DFT results

| compound | symmetry | case | functional | remark | result |
|---|---|---|---|---|---|
| rhombohedral calcium palladium silicide (Ca2Pd6Si) | R-3m | silicon-site tin (Sn_Si), sublattice concentration 1/4 | r2SCAN | - | energy of substitution 1.41 eV |
| In2GaTe2Se | Imm2 | (100) surface, 4.2 Å film | PBEsol | - | work function 4.81 eV |
| calcium gallium silicide (Ca3Ga4Si2) | - | (110)-oriented film, ≈8-Å-thick layer with the outermost Ca substituted by Sr, indices in the ordered crystal's lattice basis | vdW-DF-C09 | - | density of states within about 0.2 eV of the Fermi energy 0.527 states/eV per atom |
| Cd2OTe | I-42d | - | PBEsol | - | mean atomic volume 23.5 Å^3/atom |
| tetragonal potassium nickel fluoride (K2NiF4) | I4/mmm | (001) face, 19.4-Å-thick slab | PET-OMat-S (machine-learned potential) | not the ground state | specific surface energy 0.19 J/m^2 |
| monoclinic magnesium silver fluoride (MgAgF4) | P21/c | (001) face, 13.5-Å-thick slab | HSE12 | - | work function 7.53 eV |
| tetragonal Au1 Ge1 P2 (110) | I-42d | 7.8-Å-thick slab | HSE06 | - | calculated smallest direct gap 0.499 eV |
| WCoNi2 | I-4m2 | - | r2SCAN | - | density of states within about 0.4 eV of the Fermi energy 0.743 states/eV per atom |
| triclinic barium copper oxide (Ba2Cu2O3) | P-1 | - | HSE06 | - | a 4.067 Å; b lattice parameter 5.676 Å; unit-cell parameter c 6.952 Å; crystal density 5.002 g/cm3; mean NN distance 2.000 Å; mean nearest-neighbour (NN) distance of barium for a coordination number of 3 2.567 Å |
| rhombohedral scandium aluminum telluride (ScAl3Te6) | R3 | - | SCAN+rVV10 | - | electron band mass 0.36 m_e |
| rhombohedral Al4 As1 N2 P1 | R3m | - | PBEsol | - | density of states within about 0.4 eV of the Fermi energy 0.124 states/eV per atom |
| tetragonal yttrium iridium silicide (YIrSi3) | I4mm | (100) face, 8.3-Å-thick slab | HSE12s | - | calculated energy band gap 0.00 eV |
| monoclinic yttrium platinum phosphide (Y2Pt6P) | C2/m | - | PBEsol | - | density of states within about 0.4 eV of the Fermi energy 0.377 states/eV per atom |
| rock-salt ScN | Fm-3m | neutral vacant scandium site (Va_Sc), periodic cell with 32 atoms | LDA (VWN) | - | density of states within about 0.4 eV of the Fermi energy 0.263 states/eV per atom |
| monoclinic intermetallic PdFePt5 | Cm | - | SevenNet-0 (machine-learned potential) | - | enthalpy of formation -0.04 eV per atom |
| monoclinic intermetallic RhCu2Zn5 | C2/m | neutral vacant rhodium site (Va_Rh), periodic cell with 32 atoms | r2SCAN | - | density of states within about 0.4 eV of the Fermi energy 0.269 states/eV per atom |
| MnFe | P-3m1 | (10-10) surface, 4.2 Å film | PBEsol | doubtful | mean NN distance 2.363 Å; height difference between the highest and lowest nuclei in the film 2.688 Å; minimum interatomic distance 2.361 Å |
| tetragonal intermetallic ZrBi (001) | P4/nmm | 6.3-Å-thick slab | LDA | - | density of states within about 0.2 eV of the Fermi energy 0.788 states/eV per atom |
| trigonal C1 N3 Nb2 V2 (11-20) | P3m1 | 7.2-Å-thick slab | PBEsol | - | density of states within about 0.2 eV of the Fermi energy 0.540 states/eV per atom; spin polarization around the Fermi energy 13.47 %; largest local magnetic moment (spin contribution) 0.907 μB |
| cubic intermetallic V6PdAl | Pm-3 | - | vdW-DF2 | - | density of states within about 0.4 eV of the Fermi energy 1.373 states/eV per atom |
| triclinic Ag1 Au3 Cs2 Rb2 S2 Se2 | P1 | - | HSE06 | doubtful: the cells may differ in a second way, such as a distortion that only some of them made, so their differences needn't come from the stated change | calculated energy band gap 2.54 eV |
| orthorhombic palladium germanide (Pd4Ge) | Cmmm | neutral palladium-on-germanium antisite (Pd_Ge), periodic cell with 30 atoms | PBEsol | - | density of states within about 0.4 eV of the Fermi energy 0.663 states/eV per atom |
| monoclinic Br2 Cl1 Cr1 | C2/m | two-dimensional crystal, 1 monolayer | r2SCAN+rVV10 | - | enthalpy of formation -1.33 eV per atom |
| Ni9In2Sb | P4/mmm | neutral In-on-Ni antisite (site 4 of 4), 48-atom cell | r2SCAN | - | density of states within about 0.4 eV of the Fermi energy 0.692 states/eV per atom; spin polarization around the Fermi energy -20.19 %; total spin magnetic moment of the cell 3.202 μB; largest local magnetic moment (spin contribution) 0.269 μB |